Relaxed structures from a DFT study of Cd on Ga's site next to O on P's site in GaP (F-43m)

They can include metastable forms, forms that only their symmetry keeps from distorting, and reference structures, such as a clean host or a free molecule. Many lattices were held, and may come from another functional. Learned potentials proposed many of the starting structures, and made any amorphous part.

A supercell with the defect (1 Cd, 31 Ga, 1 O and 31 P atoms), relaxed in r2SCAN:
64
Lattice="0 0 10.9039 0 10.9039 0 -10.9039 0 0" pbc="T T T"
Ga -8.178 8.181 0.018
Ga -0.002 10.897 0.001
Cd -0.081 5.389 0.063
Ga -2.638 2.813 0.166
P -9.601 1.422 1.349
P -4.065 1.384 1.391
P -6.819 4.089 1.363
P -4.032 6.756 1.354
P -9.499 6.854 1.438
P -1.362 9.529 1.367
P -6.797 9.56 1.367
O -1.538 3.898 1.554
Ga -0.166 2.812 2.64
Ga -2.638 5.286 2.639
Ga -8.211 0.026 2.724
Ga -5.47 2.723 2.729
Ga -8.167 5.47 2.733
Ga -5.429 8.147 2.728
Ga -10.882 8.188 2.739
Ga -2.729 10.885 2.73
P -9.601 4.102 4.03
P -1.35 6.753 4.033
P -6.826 1.362 4.09
P -1.389 1.382 4.07
P -4.065 4.061 4.068
P -6.801 6.808 4.101
P -4.089 9.529 4.092
P -9.544 9.555 4.102
Ga -0.001 0.017 5.435
Ga -8.21 2.728 5.426
Ga -5.432 5.455 5.43
Ga -2.725 8.147 5.427
Ga -2.729 2.722 5.471
Ga -0.002 5.451 5.459
Ga -8.178 8.177 5.452
Ga -5.459 10.901 5.455
P -9.544 1.35 6.8
P -4.09 1.36 6.827
P -6.796 4.085 6.796
P -1.362 4.084 6.827
P -9.541 6.813 6.818
P -4.101 6.81 6.8
P -6.816 9.538 6.817
P -1.368 9.557 6.8
Ga -8.178 -0.001 8.178
Ga -2.726 0.025 8.208
Ga -10.882 2.712 8.168
Ga -5.429 2.725 8.209
Ga -8.178 5.434 8.175
Ga -2.742 5.471 8.164
Ga -5.454 8.179 8.177
Ga -0.018 8.179 8.177
P -6.801 1.351 9.548
P -9.499 4.014 9.502
P -6.819 6.815 9.541
P -1.449 6.863 9.493
P -9.541 9.538 9.543
P -4.101 9.556 9.546
P -1.351 1.419 9.603
P -4.032 4.099 9.6
Ga -5.433 0.022 10.901
Ga -8.166 2.719 10.885
Ga -5.457 5.456 10.9
Ga -2.742 8.192 10.885

A supercell with the defect (1 Cd, 31 Ga, 1 O and 31 P atoms), relaxed in HSE06:
64
Lattice="0 0 10.9039 0 10.9039 0 -10.9039 0 0" pbc="T T T"
Cd -0.036 5.429 0.023
Ga -8.174 8.185 0.018
Ga -0.001 10.899 0
Ga -2.636 2.816 0.179
P -9.606 1.424 1.353
P -4.067 1.383 1.392
P -6.819 4.088 1.364
P -4.03 6.752 1.356
P -9.49 6.863 1.446
P -1.363 9.532 1.366
P -6.795 9.561 1.369
O -1.555 3.887 1.565
Ga -0.179 2.815 2.637
Ga -2.636 5.273 2.635
Ga -8.211 0.025 2.724
Ga -5.47 2.721 2.731
Ga -8.167 5.465 2.736
Ga -5.429 8.144 2.727
Ga -10.888 8.189 2.741
Ga -2.731 10.884 2.732
P -9.606 4.099 4.028
P -1.354 6.749 4.03
P -6.828 1.361 4.091
P -1.391 1.381 4.071
P -4.067 4.06 4.069
P -6.802 6.807 4.101
P -4.09 9.527 4.092
P -9.547 9.555 4.102
Ga -0.002 0.017 5.434
Ga -8.212 2.727 5.427
Ga -5.433 5.454 5.431
Ga -2.725 8.145 5.428
Ga -2.731 2.72 5.472
Ga -0.001 5.452 5.457
Ga -8.178 8.177 5.452
Ga -5.457 10.9 5.456
P -9.547 1.35 6.801
P -4.09 1.359 6.829
P -6.795 4.083 6.795
P -1.363 4.086 6.824
P -9.541 6.813 6.817
P -4.101 6.809 6.801
P -6.816 9.538 6.817
P -1.369 9.558 6.797
Ga -8.178 -0.001 8.178
Ga -2.725 0.024 8.211
Ga -10.888 2.711 8.167
Ga -5.43 2.724 8.212
Ga -8.174 5.434 8.171
Ga -2.742 5.467 8.164
Ga -5.453 8.178 8.178
Ga -0.017 8.183 8.173
P -6.802 1.351 9.549
P -9.49 4.006 9.492
P -6.819 6.815 9.541
P -1.453 6.87 9.485
P -9.541 9.538 9.543
P -4.101 9.555 9.547
P -1.354 1.422 9.606
P -4.03 4.096 9.604
Ga -5.433 0.021 10.902
Ga -8.167 2.716 10.891
Ga -5.456 5.455 10.901
Ga -2.742 8.191 10.889

A supercell with the defect (1 Cd, 31 Ga, 1 O and 31 P atoms), relaxed in PBEsol:
64
Lattice="0 0 10.9039 0 10.9039 0 -10.9039 0 0" pbc="T T T"
Ga -8.179 8.18 0.018
Ga -0.002 10.896 0.001
Cd -0.076 5.396 0.056
Ga -2.636 2.815 0.168
P -9.602 1.423 1.349
P -4.066 1.383 1.391
P -6.819 4.089 1.363
P -9.504 6.85 1.435
P -4.033 6.757 1.355
P -1.361 9.528 1.367
P -6.797 9.56 1.366
O -1.532 3.904 1.548
Ga -0.168 2.815 2.637
Ga -2.636 5.284 2.636
Ga -8.209 0.026 2.724
Ga -5.469 2.723 2.729
Ga -8.168 5.469 2.732
Ga -5.431 8.147 2.728
Ga -10.884 8.187 2.741
Ga -2.728 10.884 2.729
P -9.601 4.103 4.029
P -1.351 6.753 4.033
P -6.826 1.362 4.09
P -1.389 1.382 4.07
P -4.066 4.061 4.069
P -6.803 6.808 4.101
P -4.089 9.528 4.092
P -9.544 9.555 4.102
Ga -0.001 0.016 5.436
Ga -8.209 2.728 5.426
Ga -5.433 5.456 5.43
Ga -2.725 8.147 5.427
Ga -2.729 2.722 5.471
Ga -0.002 5.451 5.46
Ga -8.178 8.178 5.453
Ga -5.457 10.901 5.455
P -9.544 1.35 6.801
P -4.089 1.36 6.827
P -6.797 4.086 6.796
P -1.362 4.085 6.828
P -9.541 6.813 6.819
P -4.1 6.81 6.8
P -6.816 9.539 6.817
P -1.368 9.555 6.8
Ga -8.178 -0.001 8.178
Ga -2.726 0.024 8.209
Ga -10.884 2.711 8.169
Ga -5.431 2.723 8.209
Ga -8.179 5.434 8.176
Ga -2.742 5.469 8.164
Ga -5.454 8.179 8.177
Ga -0.016 8.178 8.178
P -6.803 1.351 9.548
P -9.504 4.017 9.506
P -6.82 6.815 9.541
P -1.448 6.86 9.496
P -9.541 9.537 9.543
P -4.1 9.555 9.546
P -1.351 1.419 9.603
P -4.033 4.097 9.599
Ga -5.433 0.022 10.9
Ga -8.168 2.72 10.887
Ga -5.457 5.456 10.9
Ga -2.742 8.192 10.887

A supercell with the defect (1 Cd, 31 Ga, 1 O and 31 P atoms), relaxed in RPBE:
64
Lattice="0 0 10.9039 0 10.9039 0 -10.9039 0 0" pbc="T T T"
Ga -8.18 8.179 0.018
Ga -0.001 10.896 0
Cd -0.095 5.379 0.073
Ga -2.646 2.806 0.153
P -9.598 1.421 1.35
P -4.067 1.381 1.39
P -6.818 4.089 1.362
P -9.504 6.849 1.434
P -4.034 6.76 1.355
P -1.361 9.528 1.367
P -6.798 9.559 1.367
O -1.53 3.906 1.546
Ga -0.155 2.806 2.646
Ga -2.646 5.299 2.646
Ga -8.208 0.026 2.722
Ga -5.469 2.724 2.728
Ga -8.167 5.47 2.732
Ga -5.432 8.149 2.727
Ga -10.882 8.188 2.74
Ga -2.728 10.884 2.729
P -9.598 4.101 4.031
P -1.351 6.756 4.035
P -6.825 1.363 4.09
P -1.388 1.38 4.072
P -4.067 4.062 4.071
P -6.802 6.808 4.101
P -4.089 9.529 4.092
P -9.542 9.555 4.102
Ga -0.001 0.016 5.436
Ga -8.208 2.73 5.426
Ga -5.434 5.455 5.431
Ga -2.723 8.149 5.429
Ga -2.728 2.723 5.472
Ga -0.001 5.452 5.459
Ga -8.177 8.178 5.452
Ga -5.457 10.902 5.454
P -9.542 1.35 6.8
P -4.089 1.36 6.827
P -6.798 4.085 6.797
P -1.361 4.085 6.827
P -9.54 6.813 6.818
P -4.1 6.811 6.799
P -6.815 9.539 6.817
P -1.367 9.555 6.801
Ga -8.177 -0.001 8.178
Ga -2.723 0.023 8.207
Ga -10.882 2.712 8.168
Ga -5.432 2.726 8.207
Ga -8.18 5.434 8.177
Ga -2.741 5.47 8.163
Ga -5.453 8.179 8.176
Ga -0.016 8.177 8.179
P -6.802 1.351 9.548
P -9.504 4.018 9.506
P -6.82 6.816 9.54
P -1.446 6.86 9.495
P -9.54 9.537 9.543
P -4.1 9.556 9.544
P -1.351 1.417 9.599
P -4.034 4.097 9.596
Ga -5.434 0.021 10.901
Ga -8.167 2.72 10.886
Ga -5.457 5.457 10.899
Ga -2.741 8.193 10.886
